Calculations on Zn and Si co-doped wurtzite GaN (16.7% and 16.7% of cation sites, respectively) (cell and ions relaxed to zero stress, single Ga32Zn8Si8N48 SQS cell) with r²SCAN (remark: not checked against measurements) yield a kt^2 of 1.2 %.
With GGA-PBEsol, we obtain for w-GaN:Sc with Sc at 16.7% of cation sites, located in every other (0001) cation plane (no external stress, supercell composition Ga40Sc8N48) (remark: not checked against measurements) a kt^2 of 3.2 %.